regular Si–Si linkage near the (001) Si/SiO₂ interface (model #3), 1.6 Å into the Si from interface 1, total charge +1, reaction: Si-H-Si → Si-Si + H on a nearby anion
functional: HSE06 + transition-state theory with a kT/h prefactor
remark: one path at one site in one model; not checked against measurements
lg(k_f/s⁻¹), ZPE-corrected, at 125 °C: -4.5
lg(k_f/s⁻¹), ZPE-corrected, at 400 °C: 2.8

near-interface dangling-bond defect on a C atom bonded to three Si atoms, in SiO₂ on the polar (0001)/(000-1) surfaces of 4H-SiC, 0.8 Å into the 4H-SiC from interface 2, the C face, (000-1), of 4H-SiC against SiO2, total charge 0, reaction: C• + H2 → C-H + H
functional: HSE06 + transition-state theory with a kT/h prefactor
remark: one path at one site in one model; this method missed its lab check
lg(k_f/s⁻¹), ZPE-corrected, at 125 °C: 5.3
lg(k_f/s⁻¹), ZPE-corrected, at 400 °C: 8.6
log10 of the ZPE-corrected reverse rate constant in s⁻¹ at 125 °C: 6.4
log10 of the ZPE-corrected reverse rate constant in s⁻¹ at 400 °C: 9.3

regular Si-Si bond near the SiO₂/Si₀.₇₅Ge₀.₂₅(001) interface with Si₀.₇₅Ge₀.₂₅ strained to Si, 1.6 Å into the Si0.75Ge0.25 from interface 1, total charge 0, reaction: Si-Si + HCl → Si-Cl + H-Si
functional: HISS + transition-state theory with a kT/h prefactor
remark: one path at one site in one model; more than one step, with one saddle converged; not checked against measurements
lg(k_f/s⁻¹), ZPE-corrected, at 125 °C: -6.8
lg(k_f/s⁻¹), ZPE-corrected, at 400 °C: 1.5
log10 of the ZPE-corrected reverse rate constant in s⁻¹ at 125 °C: -0.7
log10 of the ZPE-corrected reverse rate constant in s⁻¹ at 400 °C: 5.1